Q: What does r2SCAN on HSE06 geometries give for fluorine on the oxygen site complexed with yttrium on the hafnium site in ZrHfO4 in Pc, No. 7 (polar orthorhombic phase, Hf and Zr in alternate (001) planes, charge -1, spin 1/2, on the O site with 1 Hf and 2 Zr at a mean 2.11 Å, about C1 symmetry, nucleus: F with 2 Zr at 2.18 to 2.23 Å and 1 Y at 2.32 Å, part of the defect, 2.18 Å from the atom with the most spin) (remark: this charge is never the stable one; in a test radical the isotropic part was over 25% off the all-electron value)?
A: The ¹⁹F isotropic hfc constant is 5.01 MHz and the anisotropic ¹⁹F hyperfine constant b (A∥ = a + 2b) is 6.59 MHz.